Calculated properties

- solid Co(tmeda)(C4H14NSi2)2 (C4H14NSi2 has SMILES C[SiH](C)[N-][SiH](C)C), molecular crystal, space group P21/c, 4 formula units per primitive cell: rev-vdW-DF2 mean Co-N bond length 2.058 Å, shortest intermolecular H-H contact 2.19 Å, shortest intermolecular C-H contact 2.87 Å, shortest intermolecular Si-H contact 3.31 Å